Simulation summary

Calculations on substitutional B complexed with a H interstitial in diamond-cubic Ge (at the measured lattice, charge 0, C3v symmetry, atom: the defect's H, with 1 B and 1 Ge as neighbours) with r2SCAN yield a B–H–Ge bond angle of 180 degrees.